DFT results

* monoclinic ordered Ge₀.₅Si₂.₅N₄ (space group Pm), +0.5% biaxial strain in the (010) plane: HSE06@PBE calculated minimum direct band gap 5.714 eV
* cubic Na₂O (sodium monoxide) (space group Pn3̄m), on the lattice of Ag2O: PBEsol calculated minimum direct band gap 0.822 eV